DFT results

Y3Ga5O12 (space group Ia-3d)
functional: vdW-DF2
theoretical band gap: 3.02 eV
experiment: band gap 6.6 eV (garnet, 298 K)

marcasite-type RuAs$_2$ (space group Pnnm)
functional: PBE+D3
theoretical band gap: 0.44 eV
experiment: optical gap 0.8 eV (300 K, direct, approximate)